compound  symmetry  system  functional  remark  result
CaV2O4  Fddd, orthorhombic  -  r2SCAN+U  -  net magnetic moment μ 0.00 μ_B/atom
Si3F10  P-1, triclinic  -  r2SCAN with independent particles and HSE06's gap, at 589 nm  -  birefringence at 589 nm (if below the direct band gap) 0.340; refractive index at 589 nm (for photon energies below the direct gap) 1.43
GeSb4Te6I2  C222_1, orthorhombic  -  an independent-particle absorption spectrum (r2SCAN, shifted to HSE06's gap)  -  long-wavelength birefringence in the independent-particle approximation 0.700; difference in optical absorption threshold between polarizations 0.53 eV; static refractive index in the independent-particle approximation 4.63; ion-clamped dielectric constant within the independent-particle approximation (IPA) 21.42; photovoltaic efficiency limit for an absorber thickness of 50 nm 11.6 %; calculated absorption onset offset E_onset − Eg 0.14 eV
NiAs-type beryllium telluride  P6_3/mmc, hexagonal  -  DFT (r2SCAN)  -  bandwidth of hyperbolic dispersion 0.00 eV; chroma C* 15; CIELAB lightness 79; CIELAB red–green component -11; b* component in CIE L*a*b* color space 11; smallest principal value of ħω_p 2.10 eV
SnMo2O8  P213  -  DFT (r2SCAN)  -  rigidity modulus 33 GPa; E 89 GPa
HgGa2GeAs4  I-42m, tetragonal  -  r2SCAN+rVV10  -  calculated Eg^dir 0.16 eV
Ca4MgAl10C10  C2/m, monoclinic  wavelength: 405, thickness: 400, diameter: 20, bias: 0.8, gap: HSE06, bands: semilocal, shift: 0.094  AMSET (on r2SCAN's bands)  with an input set by hand  μn (photodiode) 123.3 cm² V⁻¹ s⁻¹; μp in the photodiode 49.8 cm² V⁻¹ s⁻¹
Al2VS4  P-3m1  -  r2SCAN+rVV10  -  cell volume per atom 19.9 A^3/atom
Sc2Ti2O7  Fd-3m, cubic  -  hybrid DFT (HSE06)  -  calculated band gap Eg 3.97 eV
Ti6PtPb  F4_132, cubic  -  DFT (r2SCAN)  -  formation energy per atom -0.45 eV atom⁻¹
GeSe (germanium monoselenide)  Pbam, orthorhombic  carriers: electrons  HSE06 with spin-orbit coupling where it matters, over all directions  -  electron effective mass 0.25 m_0
NaScTi7O16  Pmm2  -  B3LYP  -  cell volume per atom 14.7 A^3/atom
Li2CaBi2  P-3m1, trigonal  -  DFT (r2SCAN)  -  bandwidth of hyperbolic dispersion 0.11 eV; chroma C* 17; CIELAB lightness 63; CIELAB red–green component 16; b* component in CIE L*a*b* color space 3; smallest principal value of ħω_p 3.18 eV
V2Mo2O11  P1, triclinic  -  r2SCAN+rVV10  -  cell volume per atom 13.2 A^3/atom
AcSb  Fm-3m, cubic  -  r2SCAN+rVV10  -  net magnetic moment μ 0.00 μ_B/atom
NaHf5Al4C8  R-3m, rhombohedral  -  DFT (r2SCAN)  -  rigidity modulus 125 GPa; E 299 GPa
RbInAs4  C2, monoclinic  temperature: 300  r2SCAN+rVV10  -  c-axis κ_lat at room temperature from first-principles Boltzmann transport (r²SCAN) 0.60 W/(m K)
CsGe2Br5  P1, triclinic  (-111) slab  DFT (r2SCAN)  -  E_surf 0.08 J/m^2
calcium metaborate(I)  -  -  DFT (r2SCAN)  -  electronic dielectric constant 2.73; frequency of the lowest-lying optic mode at the zone centre 74 cm-1; highest Γ-point phonon frequency including LO–TO splitting 1604 cm-1
ScRu2Ge2  I4/mmm, tetragonal  -  DFT (PBEsol)  -  calculated band gap Eg 0.00 eV
Ca4TlPb3  P4/mmm  -  DFT (r2SCAN)  -  bandwidth of hyperbolic dispersion 0.00 eV; chroma C* 28; CIELAB lightness 85; CIELAB red–green component 2; b* component in CIE L*a*b* color space 28; smallest principal value of ħω_p 3.66 eV
wurtzite Ge0.5Si0.5  -  -  DD-RSH-CAM with spin-orbit coupling  -  calculated difference between the lowest direct and fundamental band gaps (E_dir − Eg) in DD-RSH-CAM 0.18 eV
CaBi2  I41/amd  -  r2SCAN, intrinsic part, bands filled at 300 K  -  σSH (r2SCAN) 491 ħ/e S/cm; SHC for spin along the spin-current direction (r2SCAN) 357 ħ/e S/cm
HfZn2Al  P4/mmm  (110) surface  DFT (PBEsol)  -  E_surf 1.99 J/m^2